| Compound | Symmetry | Case | Theory | Remark | Classical migration barrier in the [100] direction (no zero-point correction) [eV] | Migration energy E_m along [100] including r2SCAN ZPE [eV] |
|---|---|---|---|---|---|---|
| ZrSi2 | Cmcm | S migration by the interstitial mechanism, at rest S takes a site of Si and pushes that atom out | RPBE on rescaled r²SCAN geometries | not checked against measurements | 0.99 | 0.98 |